Computed values

formula	symmetry	system	functional	remark	highest stable charge [e]
ordered In0.25Al0.75As	P-43m	Ba_In defect, an ordered alloy	HSE	a charge may not be stable; not checked against measurements	2